First-principles data

Crystal	Case	Theory	Remark	ΔE of reaction with adsorbates at infinite separation [eV]
dissociation of adsorbed N$_{2}$H$_{4}$ into adsorbed NH$_{2}$NH and H on Rh(111) with 1.9 preadsorbed Cp ligands per nm²	slab area 1.57 × 10⁻¹⁴ cm² per cell	rev-vdW-DF2	not checked against measurements	-0.41
the reaction (Cp)* → CHCHCHCHCH* on Ir(100)	-	r²SCAN+rVV10//rev-vdW-DF2	not checked against measurements	0.29